DFT results

Compound  Case  Functional  Remark  IR intensity loss per cell (equivalent single line of the same peak height) [km/mol]
amorphous SiO₂ with 4.1 OH/nm²  loss peak (mostly the O-H stretch of OH bonded to Si) in the infrared difference spectrum (after less before, reacting groups only, field normal to the surface, 20 cm-1 line width) of the step O-H* + Si(nPr)(OMe)3 → O-Si(nPr)(OMe)2* + MeOH, supercell cross-section 1.5 nm²  r2SCAN+rVV10  not checked against measurements; one small patch, and a learned potential made the glass; the product may have lower forms  60
otherwise H-covered Si(110)  loss peak (mostly the Si-H stretch of SiH bonded to Ge and two Si) in the infrared difference spectrum (after less before, reacting groups only, field normal to the surface, 20 cm-1 line width) of the step SiH2Cl* → SiH* + HCl(g) (at two bonded surface atoms (Ge-SiH2Cl and Ge-H)), 1.3 nm² cell  r2SCAN+rVV10  not checked against measurements; this method's intensities are noisy on Si and Ge, and weak ones by twofold or more; the product may have lower forms  5.5